Y2Cu2O5 [C2/m], (100) surface, 11.5 Å film by r2SCAN -> mean nearest-neighbor separation 1.970 Å, film thickness t from the outermost nuclear positions 9.896 Å, shortest nearest-neighbor distance 1.865 Å
Ba2ScPbO6 [No. 225], neutral Sc-on-Ba antisite defect (Sc_Ba), 30-atom host supercell by r²SCAN+rVV10 -> mean density of states in a window of roughly ±0.4 eV centred on EF 0.692 states/eV per atom